Computed values

At the harmonic transition-state theory on r2SCAN+rVV10//rev-vdW-DF2 level, MoO$_2$I$_2$* → MoO$_2$I* + I* on Mo(321) already carrying 10.8 × 10¹⁴ H adatoms/cm² (periodic surface cell of 1.11 square nanometres) (remark: the same calculation in rev-vdW-DF2 missed its lab check on clean surfaces' barriers; the layer rearranges into a higher form than its reference, and a lower one may exist; may be too fast, as any rise to the separated fragments isn't counted) shows a decadic logarithm of the reactive sticking coefficient at 300 °C in the absence of blocking by the layer of 0.0.

According to harmonic transition-state theory on optB88-vdW//rev-vdW-DF2, the reaction CoCl2* → CoCl* + Cl* on Co/Si-terminated CoSi(100) precovered with 13.7 Si per nm² (1.17 nm² cell) (remark: the same calculation in rev-vdW-DF2 missed its lab check on clean surfaces' barriers; the saddle has no imaginary mode on a rigid slab) has a base-10 logarithm of the reactive sticking coefficient at 300 °C of 0.0.

According to harmonic transition-state theory on RPBE//rev-vdW-DF2, the reaction Ru(dmpd)2* → Ru(CH3C(CH)CHC(CH2)CH3)(dmpd)* + H* on Ru(0001) precovered with 0.6 dmpd per nm² (1.59 nm² cell, dmpd: 2,4-dimethylpentadienyl) (remark: any barrier to entering the layer is left out; may be too fast, as any rise to the separated fragments isn't counted) has a decadic logarithm of the reactive sticking coefficient at 300 °C in the absence of blocking by the layer of -18.0.

At the harmonic transition-state theory on rev-vdW-DF2 level, the reaction CH4* → CH3* + H* on Al-terminated γ-TiAl(110) precovered with 10.2 CH3 per nm² (periodic surface cell of 1.37 square nanometres) (remark: this method missed its lab check on clean surfaces' barriers; the layer has a lower arrangement that the search missed; the surface itself rearranges; counts from the reactant's rearranged layer; may include a further rebuilding of the surface) shows a decadic logarithm of the reactive sticking coefficient at 300 °C in the absence of blocking by the layer of -20.9.